## In2BiLaO6 (P-3m1, No. 164), -1.6% biaxial strain in the (0001) plane
DFT (PBEsol) results
hole effective mass (harmonic mean over directions): 1.889 m0
total energy per atom referenced to zero strain: 4.821 meV per atom
average in-plane stress (tensile positive): -3.152 GPa